First-principles data

With r2SCAN meta-GGA, we obtain for B2Ni3O6 kotoite a crystallographic density Dx of 4.90 g cm⁻³, an energy above the convex hull of competing phases of -8 meV per atom and a cohesive energy Ec of 5.76 eV/atom.